At the HSE06 ΔSCF on r2SCAN geometries level, a Zn atom (neighbours O at 1.92, 2.07, 2.10 and 2.22 Å; H at 1.76 Å; nearest metal In at 2.78 Å; 1.64 Å from the defect) at an O vacancy holding one H (charge -1; as H on metal; the missing O was bonded to 3 In and 1 Zn; nearest metals Zn at 1.6 Å, In at 2.1 Å, In at 2.2 Å, In at 3.6 Å and In at 3.7 Å) in amorphous multicomponent oxide with In, Ga and Zn cations in a mole ratio of 4:1:1 (remark: not checked against measurements; a learned potential made the glass; it may ionize in a larger cell; metals trap two of the electrons, and in HSE06 such forms are almost never as stable as charge +1; includes a lasting rearrangement of the glass; without the cell's charged background, about 0.2 eV higher per unit of positive charge) shows an E_B(Zn 2p) − ⟨E_B(Zn 2p, defect-free film)⟩ of 0.52 eV.
At the DD-RSH-CAM level, a substitutional Si impurity at the Cu site (SiCu) in cuprite Cu₂O (remark: this charge state isn't settled) shows a d_min(Si–O), q = +2 of 1.64 angstrom, a Si displacement from the ideal lattice site, charge state +2 of 0.70 angstrom, a d_min(Si–O), q = +1 of 1.65 angstrom and a Si displacement from the ideal lattice site, charge state +1 of 0.70 angstrom.